Calculated properties

Within hybrid DFT (HSE06), RbY3F10 (Fm-3m, #225) is found to have a high-frequency dielectric constant of 2.30, an index of refraction of 1.52, a birefringence of 0.000, a below-bandgap Fresnel reflectance of 0.042 and an electronic dipole polarizability of 14.1 Å³ per formula unit.

Sr2SnSe3F2 (Pnma, #62) was studied in DFT (r2SCAN), where its high-frequency dielectric constant equals 4.83, its ionic part of the relative permittivity equals 6.84, its index of refraction equals 2.20, its birefringence equals 0.146, its below-bandgap Fresnel reflectance equals 0.140 and its electronic dipole polarizability equals 24.6 Å³ per formula unit.

Ca4AsNSe (I4mm, #107) was studied in DFT (r2SCAN), where its high-frequency dielectric constant equals 6.47, its ionic part of the relative permittivity equals 16.2, its index of refraction equals 2.54, its birefringence equals 0.094, its below-bandgap Fresnel reflectance equals 0.190 and its electronic dipole polarizability equals 25.1 Å³ per formula unit.

Within hybrid DFT (HSE06), monoclinic CsSnCl3 is found to have a high-frequency dielectric constant of 3.27, an index of refraction of 1.81, a birefringence of 0.167, a below-bandgap Fresnel reflectance of 0.083 and an electronic dipole polarizability of 17.0 Å³ per formula unit.

Within DFT (r2SCAN), CsTa3O6(SeO3)2 (P-3m1, #164) (remark: has imaginary modes) is found to have a high-frequency dielectric constant of 3.83, an ionic part of the relative permittivity of 39.7, an index of refraction of 1.96, a birefringence of 0.340, a below-bandgap Fresnel reflectance of 0.105 and an electronic dipole polarizability of 33.0 Å³ per formula unit.

Ca3P3N7 (P2/c, #13) was studied in DFT (r2SCAN), where its high-frequency dielectric constant equals 4.34, its ionic part of the relative permittivity equals 13.0, its index of refraction equals 2.08, its birefringence equals 0.084, its below-bandgap Fresnel reflectance equals 0.123 and its electronic dipole polarizability equals 20.2 Å³ per formula unit.

MoOF4 (P21/c, #14) was studied in hybrid DFT (HSE06), where its high-frequency dielectric constant equals 2.38, its index of refraction equals 1.54, its birefringence equals 0.027, its below-bandgap Fresnel reflectance equals 0.046 and its electronic dipole polarizability equals 6.35 Å³ per formula unit.

Within hybrid DFT (HSE06), RbYbBr3 (Pnma, #62) is found to have a high-frequency dielectric constant of 3.00, an index of refraction of 1.73, a birefringence of 0.009, a below-bandgap Fresnel reflectance of 0.072 and an electronic dipole polarizability of 16.2 Å³ per formula unit.

V4Mo2O13 (P1, #1) was studied in r2SCAN+U and HSE06, where its high-frequency dielectric constant equals 5.18, its ionic part of the relative permittivity equals 6.71, its index of refraction equals 2.28, its birefringence equals 0.288, its below-bandgap Fresnel reflectance equals 0.152 and its electronic dipole polarizability equals 32.7 Å³ per formula unit.

K2Zn(NH2)4 (P-1) was studied in hybrid DFT (HSE06), where its high-frequency dielectric constant equals 2.53, its index of refraction equals 1.59, its birefringence equals 0.071, its below-bandgap Fresnel reflectance equals 0.052 and its electronic dipole polarizability equals 13.6 Å³ per formula unit.

Within hybrid DFT (HSE06), CaGeIrO6 (P-31c, #163) is found to have a high-frequency dielectric constant of 5.41, an index of refraction of 2.33, a birefringence of 0.566, a below-bandgap Fresnel reflectance of 0.159 and an electronic dipole polarizability of 15.8 Å³ per formula unit.

Within r2SCAN+U and HSE06, MnIn2GaO6 (P1, #1) is found to have a high-frequency dielectric constant of 4.52, an ionic part of the relative permittivity of 10.1, an index of refraction of 2.13, a birefringence of 0.154, a below-bandgap Fresnel reflectance of 0.130 and an electronic dipole polarizability of 14.5 Å³ per formula unit.

Within hybrid DFT (HSE06), Pb3Zr2TiO9 (P3m1, #156) is found to have a high-frequency dielectric constant of 5.48, an index of refraction of 2.34, a birefringence of 0.069, a below-bandgap Fresnel reflectance of 0.161 and an electronic dipole polarizability of 29.9 Å³ per formula unit.

YTiTaO6 (P-31c) was studied in hybrid DFT (HSE06), where its high-frequency dielectric constant equals 4.29, its index of refraction equals 2.07, its birefringence equals 0.240, its below-bandgap Fresnel reflectance equals 0.122 and its electronic dipole polarizability equals 14.0 Å³ per formula unit.

Within r2SCAN and r2SCAN+rVV10, Cs3As2Cl9 (P-3m1, #164) is found to have a high-frequency dielectric constant of 3.70, an ionic part of the relative permittivity of 9.11, an index of refraction of 1.92, a birefringence of 0.019, a below-bandgap Fresnel reflectance of 0.100 and an electronic dipole polarizability of 46.6 Å³ per formula unit.

Within hybrid DFT (HSE06), CdZn2Se3 (Cc) is found to have a high-frequency dielectric constant of 6.08, an index of refraction of 2.47, a birefringence of 0.013, a below-bandgap Fresnel reflectance of 0.179 and an electronic dipole polarizability of 21.8 Å³ per formula unit.

Within hybrid DFT (HSE06), Sr2NiMoO6 (I4/m, #87) is found to have a high-frequency dielectric constant of 4.73, an index of refraction of 2.17, a birefringence of 0.003, a below-bandgap Fresnel reflectance of 0.137 and an electronic dipole polarizability of 16.1 Å³ per formula unit.

In the lab, FePO4·2H2O (P21/c) shows a refractive index of 1.725 (phosphosiderite, at 589 nm, single listed value) and a size of the birefringence of 0.046 (phosphosiderite, at 589 nm). Within r2SCAN+U and HSE06, monoclinic FePO4·2H2O is found to have a high-frequency dielectric constant of 2.89, an ionic part of the relative permittivity of 4.55, an index of refraction of 1.70, a birefringence of 0.045, a below-bandgap Fresnel reflectance of 0.067 and an electronic dipole polarizability of 10.5 Å³ per formula unit.

Within r2SCAN and r2SCAN+rVV10, AsTeSe (C2/m, #12) (remark: has imaginary modes) is found to have a high-frequency dielectric constant of 20.8, an index of refraction of 4.56, a birefringence of 2.495, a below-bandgap Fresnel reflectance of 0.410, an electronic dipole polarizability of 17.6 Å³ per formula unit and a wavenumber of the highest-lying longitudinal polar phonon of 279 cm-1.

Within r2SCAN and r2SCAN+rVV10, Rb3PbCl5 (Pnma, #62) is found to have a high-frequency dielectric constant of 2.90, an ionic part of the relative permittivity of 5.50, an index of refraction of 1.70, a birefringence of 0.007, a below-bandgap Fresnel reflectance of 0.067 and an electronic dipole polarizability of 25.6 Å³ per formula unit.

Within r2SCAN and r2SCAN+rVV10, HfS3 (Cmcm, #63) is found to have a high-frequency dielectric constant of 6.60, an ionic part of the relative permittivity of 3.08, an index of refraction of 2.57, a birefringence of 0.537, a below-bandgap Fresnel reflectance of 0.193 and an electronic dipole polarizability of 13.0 Å³ per formula unit.

Within hybrid DFT (HSE06), Sr4Hf3IrO12 (P-1) is found to have a high-frequency dielectric constant of 4.38, an index of refraction of 2.09, a birefringence of 0.050, a below-bandgap Fresnel reflectance of 0.125 and an electronic dipole polarizability of 33.6 Å³ per formula unit.

Within DFT (r2SCAN), Sr2Zn2O2SeS (P3m1, #156) is found to have a high-frequency dielectric constant of 4.60, an ionic part of the relative permittivity of 5.75, an index of refraction of 2.14, a birefringence of 0.206, a below-bandgap Fresnel reflectance of 0.132 and an electronic dipole polarizability of 20.7 Å³ per formula unit.

Within hybrid DFT (HSE06), SrCaTiO4 (I4mm, #107) is found to have a high-frequency dielectric constant of 4.23, an index of refraction of 2.06, a birefringence of 0.018, a below-bandgap Fresnel reflectance of 0.120 and an electronic dipole polarizability of 11.3 Å³ per formula unit.

Within hybrid DFT (HSE06), Sr2Fe2OSe2F2 (I4/mmm, #139) is found to have a high-frequency dielectric constant of 4.67, an index of refraction of 2.16, a birefringence of 0.252, a below-bandgap Fresnel reflectance of 0.135 and an electronic dipole polarizability of 20.4 Å³ per formula unit.

BaMgS2 (Cmcm, #63) was studied in hybrid DFT (HSE06), where its high-frequency dielectric constant equals 4.35, its index of refraction equals 2.09, its birefringence equals 0.030, its below-bandgap Fresnel reflectance equals 0.124 and its electronic dipole polarizability equals 13.1 Å³ per formula unit.

Within r2SCAN and r2SCAN+rVV10, Ba2TeSe (R-3m, #166) is found to have a high-frequency dielectric constant of 5.14, an ionic part of the relative permittivity of 6.51, an index of refraction of 2.27, a birefringence of 0.007, a below-bandgap Fresnel reflectance of 0.150 and an electronic dipole polarizability of 21.8 Å³ per formula unit.

Ba3Sc2O5Se (P4/mmm, #123) was studied in hybrid DFT (HSE06), where its high-frequency dielectric constant equals 4.39, its index of refraction equals 2.10, its birefringence equals 0.019, its below-bandgap Fresnel reflectance equals 0.125 and its electronic dipole polarizability equals 25.4 Å³ per formula unit.

Mn(PO4)F (P-1) was studied in hybrid DFT (HSE06), where its high-frequency dielectric constant equals 4.34, its index of refraction equals 2.08, its birefringence equals 0.271, its below-bandgap Fresnel reflectance equals 0.124 and its electronic dipole polarizability equals 9.82 Å³ per formula unit.

Within hybrid DFT (HSE06), Ba2GeS3F2 (Pnma, #62) is found to have a high-frequency dielectric constant of 3.84, an index of refraction of 1.96, a birefringence of 0.123, a below-bandgap Fresnel reflectance of 0.105 and an electronic dipole polarizability of 21.4 Å³ per formula unit.

Within DFT (r2SCAN), BaSrZnN2 (I4mm, #107) is found to have a high-frequency dielectric constant of 6.06, an ionic part of the relative permittivity of 18.0, an index of refraction of 2.46, a birefringence of 0.527, a below-bandgap Fresnel reflectance of 0.178 and an electronic dipole polarizability of 15.6 Å³ per formula unit.

BaMnMoO6 (P312) was studied in hybrid DFT (HSE06), where its high-frequency dielectric constant equals 4.59, its index of refraction equals 2.14, its birefringence equals 0.456, its below-bandgap Fresnel reflectance equals 0.132 and its electronic dipole polarizability equals 16.8 Å³ per formula unit.